- francium rubidium vanadium fluoride (Fr$_2$RbV$_3$F$_{12}$) in R$\bar{3}$: r2SCAN+U site moments (V) 1.51 μB
- CaMgRh intermetallic in Imma: r²SCAN mean Bader basin volume (Ca) 14.9 Å³, mean Bader basin volume (Mg) 9.0 Å³, mean Bader basin volume (Rh) 38.2 Å³
- Ca$_5$IrAu$_2$ intermetallic in Pbam: r²SCAN formation energy -0.58 eV per atom
- Sr2In5Ga3 in P-4m2: r²SCAN permittivity at 633 nm (ε1) -1.8, permittivity at 633 nm (ε2) 27
- Mn$_2$TaAl intermetallic in P4/mmm: r²SCAN sizes of spin moments (with spin-orbit coupling, Mn) 3.02 μB, sizes of spin moments (with spin-orbit coupling, Ta) 0.76 μB, net spin moment (with spin-orbit coupling) 4.70 μB per formula unit
- MnNiPd$_6$ intermetallic in P4/mmm: r²SCAN nearest neighbours (Ni–Pd) 2.70 Å, nearest neighbours (Pd–Pd) 2.70 Å, nearest neighbours (Mn–Pd) 2.73 Å
- barium tin oxide (Ba$_4$Sn$_3$O$_{10}$) in Cmce: r2SCAN shifted to the HSE06 gap refractive index at 589 nm (along a) 1.92, refractive index at 589 nm (along b) 1.97, refractive index at 589 nm (along c) 1.92
- indium tin phosphide (InSnP$_{14}$) in Pnma: r²SCAN electrons per atom (filled shells, In 5s) 1.2, band centre from the Fermi level (filled shells, In 5s) -6.95 eV, electrons per atom (filled shells, In 5p) 1.6, band centre from the Fermi level (filled shells, In 5p) -5.92 eV, electrons per atom (filled shells, Sn 5s) 1.8, band centre from the Fermi level (filled shells, Sn 5s) -6.92 eV
- CuSbTe$_2$ in Pnma: r2SCAN+rVV10 mean Bader charge (Cu) 0.20 e, mean Bader charge (Sb) 0.53 e, mean Bader charge (Te) -0.37 e
- Rh$_5$GaAl$_2$ intermetallic in Pbam: r²SCAN shear modulus 101 GPa, Young's modulus 263 GPa, Poisson ratio 0.30, density 9.77 g/cm³, hydrostatic bulk modulus 222 GPa, universal anisotropy index 0.16
- lanthanum iron tin oxide (LaFe$_2$SnO$_6$) in P1: r2SCAN+U shifted to the HSE06 gap refractive index at 589 nm (perpendicular to the ab plane) 2.19, refractive index at 589 nm (at 48° from b) 2.27, refractive index at 589 nm (at 18° from a) 2.27
- cobalt ruthenium sulfide (CoRuS$_2$) in P$\bar{4}$m2: r2SCAN+rVV10 magnetic moment 0.00 μB per atom
- VRhAs in Pnma: r²SCAN field gradient Vzz (As) 3.19 ×10²¹ V/m², field gradient's asymmetry (As) 0.64, quadrupole coupling size (As) 24.0 MHz, highest NQR line (As) 12.8 MHz
- zirconium iridium aluminum silicide (Zr$_3$IrAl$_3$Si$_2$) in P$\bar{6}$2m: r²SCAN plasma frequency 2.72 eV, rms Fermi velocity 3.02 ×10⁵ m/s, resistivity times mean free path 24.1 ×10⁻¹⁶ Ω m², lowest plasma frequency 1.85 eV, highest plasma frequency 3.06 eV, resistivity times mean free path along best axis 20.2 ×10⁻¹⁶ Ω m²
- calcium gallium antimonide (Ca$_{11}$GaSb$_9$) in Iba2: r2SCAN+rVV10 shifted to the HSE06 gap computed onset above band gap 0.18 eV, onset of direct absorption at 10 per μm 1.83 eV, direct absorption at 589 nm 28 per μm, efficiency of an ideal solar cell 0.5 μm thick by direct absorption 28.3 %
- As$_4$Hg$_9$O$_{16}$ in R3c: r²SCAN mean Bader charge (Hg) 0.83 e, mean Bader charge (As) 2.77 e, mean Bader charge (O) -1.16 e
- ZrCuZn$_{11}$ intermetallic in C2/m: r²SCAN permittivity at 633 nm (ε1) -0.01, permittivity at 633 nm (ε2) 23
- La$_2$RuAu intermetallic in P4/mmm: r²SCAN permittivity at 633 nm (ε1) 3.6, permittivity at 633 nm (ε2) 23
- CaPtAuIn$_2$ intermetallic in P4/nmm: r²SCAN reflectance (450 nm) 57 %, reflectance (550 nm) 71 %, reflectance (633 nm) 73 %, reflectance (650 nm) 75 %
- barium vanadium fluoride (BaV$_4$F$_{12}$) in I4/mmm: r2SCAN+U field gradient Vzz (Ba) -2.49 ×10²¹ V/m², field gradient's asymmetry (Ba) 0.00, quadrupole coupling size (Ba) 14.2 MHz, highest NQR line (Ba) 7.11 MHz, field gradient Vzz (V) -4.39 ×10²¹ V/m², field gradient's asymmetry (V) 0.02
- BaZnBi$_2$ intermetallic in P4/nmm: r2SCAN+rVV10 states at the Fermi level 0.15 per eV per atom
- calcium titanium oxide (CaTi$_4$O$_9$) in P4/n: r²SCAN quadrupole coupling size (Ti) 29.0 MHz, highest NQR line (Ti) 5.99 MHz
- La4Ni2GaGe4 in C2/m: r²SCAN (remark: metallic, and in good metals electrons carry most of the heat) bulk over shear modulus 1.95, longitudinal sound speed 4.27 km/s, transverse sound speed 2.36 km/s, mean sound speed 2.63 km/s, Debye temperature 278 K, minimum lattice thermal conductivity 0.63 W/(m K)
- Cl$_4$F$_2$K$_2$W in C2/m: r2SCAN+U+rVV10 shifted to the HSE06 gap computed onset above band gap 1.61 eV, onset of direct absorption at 10 per μm 3.62 eV, direct absorption at 589 nm 0.00 per μm, efficiency of an ideal solar cell 0.5 μm thick by direct absorption 3.3 %